Calculated properties

According to DFT-HSE06, a C dangling bond with three Si neighbors and an added F atom near the polar 4H-SiC/SiO₂ interface in model 3 (0.9 Å into the 4H-SiC from interface 2, the C face, (000-1), of 4H-SiC against SiO2) (remark: one site in one model; a metastable level; a lower structure may be missing; a nearby site is lower; a lower state of another sort isn't counted; includes a wider rearrangement of the stack; this method missed its lab check) has a position of the -1/-2 charge transition level relative to the valence-band maximum of 4H-SiC of 2.55 eV.